Calculated properties

Compound & Space group & Case & Functional & Result \\
\hline
IrNi & No. 123 & - & PBEsol+DMFT & largest lasting moment of a d shell in the paramagnet 0.109 μB; largest instantaneous moment of a d shell 1.072 μB; mass enhancement of the quasiparticles 1.193 \\
SrMgLa2 & Pmm2 & on the lattice of CaMgLa2 & PBEsol & calculated band gap 0.0 eV \\